Calculated properties

According to a collision-limit estimate on ωB97M-V//PBE0-D3(BJ), the gas-phase reaction GeH2(CO) → GeH2 + CO (remark: not checked against measurements) has a log10 of an upper bound on the high-pressure rate constant in s⁻¹ (200 °C) of 9.8, a log10 of an upper bound on the high-pressure rate constant in s⁻¹ (300 °C) of 11.0 and a log10 of an upper bound on the high-pressure rate constant in s⁻¹ (400 °C) of 11.8.
According to r²SCAN with half a core hole, an O atom (neighbours Zn at 1.93 Å (which has 4 O), In at 2.10 Å (6 O), Zn at 2.11 Å (5 O), In at 2.16 Å (5 O)) in low-density a-InGaZnO4 model with ρ = 5.24 g·cm⁻³ (non-defective cell, melt-quench realization 2, spectrum broadened by 1 eV, photon energies calibrated using the experimental ZnO peak) (remark: such values missed their lab check; a learned potential made the glass) has an onset of the O K-edge absorption (where the cross-section reaches 0.25 Mb) of 531.84 eV, a centroid of the O K-edge absorption (over 528 to 548 eV) of 538.74 eV, a peak energy of the O K-edge absorption (1st of 3 peaks) of 533.8 eV, a peak energy of the O K-edge absorption (2nd of 3 peaks) of 538.0 eV and a peak energy of the O K-edge absorption (3rd of 3 peaks) of 540.6 eV.